When an O atom (bonded to 1 In, 1 Ga and 1 Zn; 2.16 Å from the defect) at an O vacancy holding one H (charge +1; as H on metal; the missing O was bonded to 2 In and 1 Ga; nearest metals Ga at 1.7 Å, In at 2.1 Å, Zn at 3.3 Å, In at 3.4 Å and In at 3.6 Å) in a-InGaZnO₄ at a low density of 4.75 g/cm³ is calculated with LAK on r2SCAN geometries (remark: such values missed their lab check; a learned potential made the glass; includes a lasting rearrangement of the glass), the ¹⁷O quadrupole coupling constant (C_Q) is 3.64 MHz.